Within WC, fcc calcium metal (Fm3̄m) (+3% strain along the [111] axis, no transverse cell relaxation) is found to have a density of states within about 0.2 eV of the Fermi level of 1.282 states/eV per atom, a mean Fermi velocity of 3.927 10⁵ m/s, a Drude plasma energy (mean over directions) of 4.367 eV, a Drude plasma energy (in the basal plane) of 4.380 eV, a Drude plasma energy (along c) of 4.341 eV and a resistivity times mean free path, ρλ (mean over directions) of 12.12 10⁻¹⁶ Ω m².

TaCu₂Al (P4/mmm) (lattice fixed to that of TaCo₂Al) was studied in MS2 (remark: doubtful), where its density of states within about 0.2 eV of the Fermi level equals 0.470 states/eV per atom.

Within HSE06, NiPtO3 (R-3) (remark: doubtful: it includes the strain energy of another functional's geometry) is found to have a formation energy of -0.88 eV/atom.

tellurantimony (antimony tritelluride) was studied in vdW-DF2, where its lowest optical phonon at the zone centre (negative if imaginary) equals 18.09 cm⁻¹.

TaNb₃C₂P₂ (P3m1) was studied in BEEF-vdW, where its density of states within about 0.2 eV of the Fermi level equals 0.343 states/eV per atom.

Ga₇NP₃As₃ (R3m) was studied in PBEsol, where its volume equals 19.9 Å³/atom.

Within r2SCAN, stannite Cu₂HgGeS₄ (I4̄2m) ((110)-plane biaxial strain: +1%) is found to have a lowest optical phonon at the zone centre (negative if imaginary) of 43.82 cm⁻¹.

Within PBEsol, Ca₂Zn₃Se₄Te (R3m) is found to have a lowest optical phonon at the zone centre (negative if imaginary) of -28.46 cm⁻¹.

Within LDA, Rh₃CuAl₂ (P4/mmm) is found to have a density of states within about 0.4 eV of the Fermi level of 0.614 states/eV per atom.

Within HSE12s, Ga₂Se₂Te (C2/m) is found to have a density of states within about 0.4 eV of the Fermi level of 0.314 states/eV per atom.

Within HSE06, lithium tetrafluoroaurate (I4/mcm) is found to have a formation energy of -1.74 eV/atom.

In₄S₄TeSe (Imm2) was studied in PBEsol, where its formation energy equals -0.48 eV/atom.

Within r2SCAN, TiNi₂As₂ (P3̄m1) is found to have a density of 7.007 g/cm³, a mean distance to the nearest neighbour of 2.358 Å, a lattice constant a of 3.863 Å, a lattice constant c of 5.779 Å and a mean distance from the Ti site to its 12 nearest neighbours of 2.814 Å.

Within HSE06, Zn₂Hg₂SeS₃ (P1) is found to have a calculated smallest direct gap of 1.578 eV.

Lu4Se5S (P-1) was studied in r2SCAN, where its hole mass (harmonic mean over directions) equals 0.392 m_e, its shear modulus (Hill average) equals 35.45 GPa, its Young's modulus (Hill average) equals 86.83 GPa, its Poisson's ratio (Hill average) equals 0.225 and its longitudinal speed of sound in a polycrystal equals 3.742 km/s.

Within PBEsol, In2GaP2Sb (I-4m2) (at 0.5 GPa) (remark: doubtful: the gap is so narrow that the bands may be crossed or inverted) is found to have a calculated smallest direct gap of 0.056 eV.